crystal  symmetry  system  functional  remark  surface energy per unit area [J m⁻²]
Ag2 Ba1 Y1  P4/mmm, #123  (110)-oriented surface, 8.0 Å thick film  GGA-PBEsol  -  0.73
Ir1 Sc1 Y1  P-62m, #189  (10-10)-oriented surface, 12.2 Å thick film  HSE06  doubtful: it includes the strain energy of another functional's geometry  1.12